r2SCAN+rVV10 run on Cu₂CdSiS₄(001) surface [P2₁/m] finished: surface energy = 0.28 J/m²